| formula | symmetry | case | functional | result |
|---|---|---|---|---|
| Bi<sub>8</sub>SeS<sub>5</sub> | C2/m | - | rev-vdW-DF2 | mean density of states in a window of roughly ±0.4 eV centred on E<sub>F</sub> 0.211 states/eV per atom; formation energy referenced to the R-3m phases of Bi<sub>4</sub>Se<sub>3</sub> and Bi<sub>4</sub>S<sub>3</sub> 7.812 meV atom⁻¹ |
| NbTi<sub>3</sub>Ge<sub>5</sub>Si<sub>3</sub> | P2 | - | revTPSS | mean density of states in a window of roughly ±0.4 eV centred on E<sub>F</sub> 0.315 states/eV per atom |
| Cd5HgS3Se3 | Cm | - | DFT-PBEsol | hole eff. mass (directional harmonic avg.) 0.168 m₀ |
| Y<sub>6</sub>AsN<sub>2</sub>S<sub>2</sub>(110) surface | C2/m | 10.6-Å-thick slab | DFT-PBEsol | mean density of states in a window of roughly ±0.2 eV centred on E<sub>F</sub> 0.521 states/eV per atom |